[ωB97M-V//r2SCAN+rVV10] (101̄0) surface of LaCl₃, reaction La(HCOO)3* → La vacancy + La(HCOO)3(g) at a top La atom (originally bonded to 8 Cl), simulation cell with a 1.96 nm² cross-section parallel to the surface (remark: not checked against measurements): desorption energy of the volatile etch product = 5.48 eV
[hybrid DFT (HSE06)] chlorine substituting for oxygen in amorphous indium gallium zinc oxide (In:Ga:Zn = 3:2:1), oxygen site, original nearest neighbors: Ga 1.84 Å, In 2.08 Å, In 2.11 Å (remark: a learned potential made the glass; not checked against measurements; one site in one model; a lower form exists; it settled at another place or with other bonds; includes a lasting rearrangement of the glass): Fermi level, counted upwards from the conduction band minimum, at which the ion takes two electrons and parts into a neutral O vacancy and a distant ion (charge +1) = 0.89 eV